Computed values

- Fe14AlGe in Cmmm, #65, element: Fe: r²SCAN, contact part Fe contact hyperfine field Bc 31.6 T